Task: estimate the r2SCAN on r2SCAN+rVV10 geometries result for an F atom (bonded to Si, and to Zr of the surface; one of 2 alike) of intact adsorbed SiF4 on hydroxylated monoclinic ZrO2(-111), with 4.5 bridging OH per nm² (coverage 0.75 per nm²) (remark: a bond of the surface opens).
Answer: ground-state Bader charge of F -0.85 e, Bader charge of F with the core hole (hole charge included) -0.05 e, number of electrons gained by the adsorbate on core-hole formation from Bader analysis, which overestimates the charge transfer 0.17 and peak-to-peak variation of the initial-state fluorine 1s shift among like atoms 0.34 eV

Task: estimate the HSE06-D3(BJ)//r2SCAN+rVV10 with a ωB97M-V cluster correction result for the reaction O-H* + B(OMe)3 → O-B(OMe)2* + MeOH (first ligand exchange) on α-cristobalite SiO₂(101) surface with 4.9 single silanol groups/nm² (1.63 nm² supercell) (remark: r2SCAN+rVV10 missed its lab check on barriers).
Answer: activation energy from the adsorbed state 1.27 eV, saddle-point energy relative to the reactant asymptote 0.33 eV, reverse barrier from the adsorbed products 1.09 eV and effective barrier with desorption included (largest climb from any state to a later one along the reaction path) 1.27 eV